At the r2SCAN level, tetragonal Sc₂RuPdC (P4/mmm) shows a formation energy per atom of -0.61 eV atom⁻¹.
According to r2SCAN+rVV10, triclinic PuHCl₃ (P-1) has a formation energy per atom of -1.96 eV atom⁻¹.